DFT results

niobium nitride (space group Fm-3m), in shear on (110) along [001], other stresses relaxed by r2SCAN (remark: in r2SCAN the structure is unstable, or nearly so, even before it's strained; past the peak, where the crystal may have given way) -> normal strain εn across the shear plane at γ = 49% 9.4 %
cobalt (space group Fm-3m), in shear on (111) along [-1-12], other stresses relaxed by PBEsol -> normal strain εn across the shear plane at γ = 1.4% 0.0 %, normal strain εn across the shear plane at γ = 3.5% 0.1 %, normal strain εn across the shear plane at γ = 7% 0.3 %, normal strain εn across the shear plane at γ = 10.5% 0.6 %, normal strain εn across the shear plane at γ = 14% 1.1 %
CdTe (space group F-43m), in shear on (111) along [-1-12], other stresses relaxed by r2SCAN (remark: past the first instability in r2SCAN) -> normal strain εn across the shear plane at γ = 28% 1.7 %, normal strain εn across the shear plane at γ = 31.5% 2.2 %, normal strain εn across the shear plane at γ = 35% 2.8 %, normal strain εn across the shear plane at γ = 38.5% 3.4 %, normal strain εn across the shear plane at γ = 40.2% 3.8 %, normal strain εn across the shear plane at γ = 42% 4.3 %
nickel disilicide (space group Fm-3m), fluorite-type structure, in shear on (001) along [100], other stresses relaxed by r2SCAN -> normal strain εn across the shear plane at γ = 19.2% 2.1 %, normal strain εn across the shear plane at γ = 20.1% 2.0 %, normal strain εn across the shear plane at γ = 21% 1.8 %, normal strain εn across the shear plane at γ = 24.5% 1.5 %, normal strain εn across the shear plane at γ = 28% 1.0 %, normal strain εn across the shear plane at γ = 31.5% 0.5 %
TaSi2 (space group P6222), C40 structure, in shear on (0001) along [-12-10], other stresses relaxed by r2SCAN -> normal strain εn across the shear plane at γ = 20% 2.2 %, normal strain εn across the shear plane at γ = 20.5% 2.3 %, normal strain εn across the shear plane at γ = 21% 2.4 %, normal strain εn across the shear plane at γ = 21.4% 2.5 %, normal strain εn across the shear plane at γ = 21.9% 2.4 %, normal strain εn across the shear plane at γ = 22.8% 1.7 %
gallium antimonide (space group F-43m), under a constant hydrostatic tension of 2 GPa, in shear on (111) along [11-2], other stresses relaxed, stress and strain counted from the hydrostatic state by r2SCAN -> normal strain εn across the shear plane at γ = 21% 0.4 %, normal strain εn across the shear plane at γ = 24.5% 0.3 %, normal strain εn across the shear plane at γ = 28% 0.1 %, normal strain εn across the shear plane at γ = 31.5% -0.2 %, normal strain εn across the shear plane at γ = 35% -0.5 %, normal strain εn across the shear plane at γ = 38.5% -1.0 %
ruthenium monosilicide (space group Pm-3m), in shear on (001) along [100], other stresses relaxed by r2SCAN (remark: past the first instability in r2SCAN) -> normal strain εn across the shear plane at γ = 35% 8.3 %
aluminum arsenide (space group F-43m), in biaxial tension in (110), equal strains in the plane, free along its normal by r2SCAN -> strain along the plane normal under 0.8% biaxial strain -0.4 %, strain along the plane normal under 2% biaxial strain -1.0 %, strain along the plane normal under 4% biaxial strain -1.9 %, strain along the plane normal under 6% biaxial strain -2.5 %, strain along the plane normal under 8% biaxial strain -3.1 %, strain along the plane normal under 10% biaxial strain -3.5 %